We ran vdW-DF3-opt2 on Hf3N (R-3c, #167) and found that its formation energy from the elements is -1.05 eV/atom.
When ordered Mg0.4Hg0.6Te (I-4m2, #119) is calculated with SCAN (remark: doubtful: it includes the strain energy of another functional's geometry), the formation energy from the elements is -0.48 eV/atom.
When ordered Ta0.5Nb0.5Zn (P4/mmm, #123) is calculated with hybrid DFT (HSE06) (remark: doubtful: it includes the strain energy of another functional's geometry), the formation energy from the elements is -0.05 eV/atom.
We ran DFT (r2SCAN) on Al4B2As3Sb3 (P3m1, #156) and found that its formation energy from the elements is 0.08 eV/atom.
When Mg4ZnCdO6 (C2/m, #12) is calculated with SevenNet-l3i5 (machine-learned potential), the formation energy from the elements is -2.15 eV/atom.
When AuSn4 (η, Aea2) is measured, the formation enthalpy is -38.7 kJ/mol (273 K). When eta-AuSn4 (Ccce) is calculated with MACE-MPA-0 (machine-learned potential), the formation energy from the elements is -0.08 eV/atom.
When ordered Ba0.25Sr0.75ClBr (I4mm, #107) is calculated with DFT (LDA), the formation energy from the elements is -2.61 eV/atom.
When Na2RbPS4 (I-42m, #121) is calculated with SOGGA, the formation energy from the elements is -0.90 eV/atom.
When ordered Hg0.5Zn0.5Se0.25S0.75 (C2, #5) is calculated with PET-OMAD-S (machine-learned potential), the formation energy from the elements is -0.48 eV/atom.
When NaSbTe2 (P4mm) is calculated with hybrid DFT (HSE06), the formation energy from the elements is -0.47 eV/atom.
We ran SevenNet-0 (machine-learned potential) on VIrPd (P63/mmc) and found that its formation energy from the elements is -0.20 eV/atom.
When Ta2Ti3Ge (R-3m) is calculated with MACE-MPA-0 (machine-learned potential), the formation energy from the elements is -0.12 eV/atom.
When NaAgS (Cmme, #67) is calculated with hybrid DFT (HSE06) (remark: doubtful: it includes the strain energy of another functional's geometry), the formation energy from the elements is -0.70 eV/atom.
We ran PET-OMat-S (machine-learned potential) on ordered Sn0.3Ge0.3Si0.4 (R3m, #160) and found that its formation energy from the elements is 0.12 eV/atom.
We ran DFT-PBEsol on BaSbO3 (R-3, #148) and found that its formation energy from the elements is -2.10 eV/atom.
When ordered AgGe0.5Sn0.5 (P4/mmm, #123) is calculated with hybrid DFT (HSE06) (remark: doubtful: it includes the strain energy of another functional's geometry), the formation energy from the elements is 0.17 eV/atom.